formula	space group	case	functional	remark	E_surf [J/m²]
FeAl	P4/mmm	(210) surface	r2SCAN meta-GGA	-	2.06
V2H (divanadium hydride)	C222, No. 21	(111) surface	GGA-PBEsol	-	2.32
Pd-Cu-Zn compound PdCu5Zn6	P-3m1, No. 164	(01-13) surface	r2SCAN meta-GGA	-	1.43
GeRuSe	Pmn21, No. 31	(010) surface	r2SCAN+rVV10	-	1.57
fluorite-type copper dialuminide	-	(110) surface	r2SCAN meta-GGA	-	1.45
α-GeSe	Pnma	(100) surface	r2SCAN+rVV10	-	0.25
Rh-Zn-Al compound Rh4ZnAl3	Im-3m, No. 229	(211) surface	r2SCAN meta-GGA	-	2.45
ZnGeAsP	Cc, No. 9	(010) surface, different surface termination	r2SCAN meta-GGA	-	0.80
Sc2MoC2Se	P-3m1, No. 164	(01-12) surface	r2SCAN meta-GGA	-	0.80
palladium zinc arsenide (Pd4Zn2As)	P4/mmm, No. 123	(001) surface	r2SCAN meta-GGA	-	0.90
L12 AgAu3	-	(221) surface	r2SCAN meta-GGA	-	1.01
α-mercurous molybdate	C2/c, No. 15	(24-1) surface	r2SCAN meta-GGA	-	0.27
Cd2In6Sn2AsP9	C2, No. 5	(111) surface	r2SCAN+rVV10	may be polar	0.91
scandium hafnium carbide (ScHf4C5)	I4/m, No. 87	(310) surface	r2SCAN meta-GGA	-	1.81
indium aluminum bismuth antimonide (InAl4Bi2Sb3)	C2, No. 5	(42-1) surface	r2SCAN+rVV10	-	0.65
calcium gold phosphide (Ca2AuP)	Fm-3m, No. 225	(331) surface	r2SCAN meta-GGA	-	0.70
Cs3TlSiTe4	P-43n, No. 218	(210) surface	r2SCAN+rVV10	perhaps lowered by a distortion	0.27
Zr-Ti-Re compound Zr6Ti2Re	R-3, No. 148	(11-23) surface	r2SCAN meta-GGA	-	1.76
magnesium palladium zinc germanide (Mg2PdZnGe2)	P-4m2, No. 115	(111) surface	r2SCAN meta-GGA	-	0.87
Zr3BSe2	P63/mmc	(10-11) surface	r2SCAN meta-GGA	-	1.69
thallium iron oxide (TlFeO3)	Pnma, No. 62	(120) surface	r2SCAN+U	-	1.09
titanium copper germanide (TiCuGe)	Pnma, No. 62	(013) surface	r2SCAN+rVV10	-	2.00
Zn2SnSiSb4	I-4	(112) surface	r2SCAN meta-GGA	-	0.57
LaSi2 (lanthanum disilicide)	P6/mmm, No. 191	(10-11) surface	r2SCAN meta-GGA	-	0.70
Ba2YGaO5	P21/c	(10-1) surface	r2SCAN meta-GGA	-	1.02
lead phosphide (PbP)	I4mm, No. 107	(103) surface	r2SCAN meta-GGA	-	0.28
LiZnGa	P63/mmc	(0001) surface, another cut	r2SCAN meta-GGA	-	0.64
Ta2C	R-3m	(10-11) surface	r2SCAN+D4	-	2.46
Ni-Cu-Al compound NiCuAl4	P4/mmm, No. 123	(101) surface, without spin polarization	r2SCAN meta-GGA	-	1.50
CaIn2O4 (calcium indate)	Fd-3m, No. 227	(100) surface	r2SCAN meta-GGA	may be polar	1.61
HfMnNi4Ga2	R-3m	(0001) surface	r2SCAN meta-GGA	-	1.84
VMo2	P-3m1	(02-21) surface	r2SCAN meta-GGA	-	3.29